## In$_2$O$_3$ with an amorphous structure, one He atom, at one cell's bottleneck, in a ring of 5 In and 5 O atoms, centred 1.41 Å from the nearest atom of the undisturbed glass, closest contact He to O 2.04 Å
transition-state theory on r²SCAN+rVV10 results
remark: not checked against measurements; a learned potential made the glass; bonds of the glass change; uncertain by an order of magnitude or more; a real film may be far more permeable
common logarithm of that cell's permeation coefficient in mol/(m s Pa) for a dilute gas at 25 °C: -44.0
common logarithm of that cell's permeation coefficient in mol/(m s Pa) for a dilute gas at 200 °C: -32.7
common logarithm of that cell's permeation coefficient in mol/(m s Pa) for a dilute gas at 400 °C: -27.0

## Ta$_2$O$_5$ with an amorphous structure, one Kr atom
transition-state theory on r²SCAN+rVV10 results
remark: not checked against measurements; a learned potential made the glass; uncertain by an order of magnitude or more; a real film may be far more permeable; in some cells one of the path's saddles is unconfirmed, so the barrier may be too low, or the energy may include a settling of the glass
log₁₀[P/(mol m⁻¹ s⁻¹ Pa⁻¹)] for the dilute gas at 25 °C, 5-cell median: -77.4
log₁₀[P/(mol m⁻¹ s⁻¹ Pa⁻¹)] for the dilute gas at 200 °C, 5-cell median: -54.2
log₁₀[P/(mol m⁻¹ s⁻¹ Pa⁻¹)] for the dilute gas at 400 °C, 5-cell median: -42.4

## hydrogenated amorphous silicon (a-Si:H) containing 10% hydrogen (H$_{12}$Si$_{108}$ supercell), one Xe atom
transition-state theory on PBE0-D3(BJ) on r²SCAN+rVV10 geometries results
remark: not checked against measurements; a learned potential made the glass; uncertain by an order of magnitude or more; a real film may be far more permeable; in some cells what the saddle joins is unconfirmed, or the barrier is only a lower bound for its path, or another electronic state may be lower, or a lower path may be missing, or one of the path's saddles is unconfirmed, so the barrier may be too low
log₁₀[P/(mol m⁻¹ s⁻¹ Pa⁻¹)] for the dilute gas at 25 °C, 5-cell median: -111.9
log₁₀[P/(mol m⁻¹ s⁻¹ Pa⁻¹)] for the dilute gas at 200 °C, 5-cell median: -76.0
log₁₀[P/(mol m⁻¹ s⁻¹ Pa⁻¹)] for the dilute gas at 400 °C, 5-cell median: -57.8

## MgSiO$_3$ with an amorphous structure, one Ne atom, at one cell's bottleneck, in a ring of 4 Mg, 1 Si and 5 O atoms, centred 2.02 Å from the nearest atom of the undisturbed glass, closest contact Ne to Mg 2.27 Å
transition-state theory on r²SCAN+rVV10 results
remark: not checked against measurements; a learned potential made the glass; bonds of the glass change; counted from a lower form of the glass; uncertain by an order of magnitude or more; a real film may be far more permeable
common logarithm of that cell's permeation coefficient in mol/(m s Pa) for a dilute gas at 25 °C: -36.6
common logarithm of that cell's permeation coefficient in mol/(m s Pa) for a dilute gas at 200 °C: -28.2
common logarithm of that cell's permeation coefficient in mol/(m s Pa) for a dilute gas at 400 °C: -24.0
common logarithm of that cell's permeation coefficient in mol/(m s Pa) for a dilute gas at 900 °C: -19.7

## amorphous Nb2O5, one H2O molecule, at one cell's bottleneck, centred 1.68 Å from the nearest atom of the undisturbed glass, closest contact H to O 1.69 Å
transition-state theory on r²SCAN+rVV10 results
remark: not checked against measurements; a learned potential made the glass; bonds of the glass change; may hold only below about 10^-8 Pa; for the intact gas, which may also react with the glass; what the saddle joins is unconfirmed; the barrier is only a lower bound for its path; one of the path's saddles is unconfirmed, so the barrier may be too low; a lower path may be missing; uncertain by an order of magnitude or more; a real film may be far more permeable
common logarithm of that cell's permeation coefficient in mol/(m s Pa) for a dilute gas at 25 °C: -28.2

## TiSi$_2$O$_6$ with an amorphous structure, one triplet O2 molecule
transition-state theory on PBE0-D3(BJ) on r²SCAN+rVV10 geometries results
remark: not checked against measurements; a learned potential made the glass; the search can miss sites where the gas takes an electron or reacts; uncertain by an order of magnitude or more; a real film may be far more permeable
log₁₀[P/(mol m⁻¹ s⁻¹ Pa⁻¹)] for the dilute gas at 25 °C, 5-cell median: -31.7
log₁₀[P/(mol m⁻¹ s⁻¹ Pa⁻¹)] for the dilute gas at 200 °C, 5-cell median: -25.7
log₁₀[P/(mol m⁻¹ s⁻¹ Pa⁻¹)] for the dilute gas at 400 °C, 5-cell median: -22.6
log₁₀[P/(mol m⁻¹ s⁻¹ Pa⁻¹)] for the dilute gas at 900 °C, 5-cell median: -19.2

## a-SiO$_2$ (normal density, bond-switching model), one Cl2 molecule, at one cell's bottleneck, in a ring of 8 Si and 8 O atoms, centred 2.34 Å from the nearest atom of the undisturbed glass, closest contact Cl to O 2.75 Å
transition-state theory on r²SCAN+rVV10 results
remark: not checked against measurements; the glass is a bond-switching model; may hold only below about 10^4 Pa; uncertain by an order of magnitude or more; a real film may be far more permeable
common logarithm of that cell's permeation coefficient in mol/(m s Pa) for a dilute gas at 25 °C: -27.1

## Zr$_2$Al$_2$O$_7$ with an amorphous structure, one Kr atom
transition-state theory on PBE0-D3(BJ) on r²SCAN+rVV10 geometries results
remark: not checked against measurements; a learned potential made the glass; uncertain by an order of magnitude or more; a real film may be far more permeable; in some cells the gas only turns or shifts at the saddle, or a lower path may be missing, or what the saddle joins is unconfirmed, or the barrier is only a lower bound for its path
log₁₀[P/(mol m⁻¹ s⁻¹ Pa⁻¹)] for the dilute gas at 25 °C, 5-cell median: -116.6
log₁₀[P/(mol m⁻¹ s⁻¹ Pa⁻¹)] for the dilute gas at 200 °C, 5-cell median: -78.9
log₁₀[P/(mol m⁻¹ s⁻¹ Pa⁻¹)] for the dilute gas at 400 °C, 5-cell median: -59.8